Computed values

| Formula | Theory | Remark | Br–H distance in the product (broken bond) [angstrom] | Mayer bond index for the cleaved Br-H bond in the product | Co-Br distance in the product (new bond) [angstrom] | BO_Mayer(Co–Br) of the new bond in the product | Co-H distance in the product (new bond) [angstrom] | BO_Mayer(Co–H) of the new bond in the product |
|---|---|---|---|---|---|---|---|---|
| gas-phase HBr activation by Co(CO)3 through oxidative addition to yield CoHBr(CO)3 | ωB97X-D3(BJ) | the path may end in a higher isomer of the product | 3.79 | 0.03 | 2.35 | 0.87 | 1.48 | 0.80 |